amorphous SiO2 with 4.1 OH per nm², carrying the product of Ru(chd)(CO)3 → Ru(chd)(CO)2* + CO, reaction Ru(chd)(CO)2* + H2 → Ru(chd)(CO)2(H2) (which leaves the surface), in-plane cell area 1.45 nm² by r²SCAN+rVV10 (remark: one patch of a glass that a learned potential made; the precursor's own reaction is doubtful; the slab has a lower form) -> dTS(Ru–H) of the bond formed in the reaction 2.94 Å, Ru–O separation at the saddle point for the bond that breaks 2.98 Å, lower bound on the imaginary frequency of the transition state 77 cm^-1, zero-point energy correction to the transition-state energy relative to the separated reactants 0.05 eV